First-principles data

formula, case, method, remark, result
"missing O atom with N added, near the boundary of amorphous Al2O3 on amorphous InGaZnO4", "z = 2.5 Å into amorphous InGaZnO4, with z = 0 at interface 2", HSE06, one site in one model, "net spin polarization N↑ − N↓ in charge state 0 1 μB; nearest-neighbour distance of the N atom (N–Ga), q = 0 1.903 Å; IAO partial charge on N (charge state 0) -0.79 e; largest atomic Hirshfeld spin population, on N, charge state 0 0.78 μB"
extra hydrogen atom in an interstitial position near the boundary between HfO2 (amorphous) and MoS2 (monolayer), "at a depth of 4.3 Å in amorphous HfO2 from interface 1, bonded to 1 Hf + 1 O for q = +1 and to 2 Hf for q = -1", HSE06+D3(BJ), one site in one model, "net spin polarization N↑ − N↓ in charge state +1 0.00 μB; nearest-neighbour distance of the H atom (H–O), q = +1 1.013 Å; IAO partial charge on H (charge state +1) 0.36 e"